We ran VASP (PBEsol with hybrid band edges) on WSe2, doped with 10^20.7 cm⁻³ Ta, grown at 900 °C with anion share 0.6 and found that its log₁₀(p/cm⁻³) is 20.70, its log₁₀(solubility/cm⁻³) is 20.66 and its supersaturation of the dopant is 0.0215 eV.

We ran our DFT code (r2SCAN) on GaAs with a GaP content of 10% and zinc doping of 10^17.9 cm⁻³, for a growth temperature of 850 °C and an anion share of 0.7 and found that its log₁₀(p/cm⁻³) is 17.83 and its supersaturation of the dopant is -1.21 eV.

We ran GGA-PBEsol on monoclinic RhIr2Te4Se2 (space group C2/m) and found that its magnetic moment per atom is 0.00 μB per atom.

We ran r²SCAN on TlBi2CuS4 (space group P2/m) and found that its magnetic moment per atom is 0.00 μB per atom.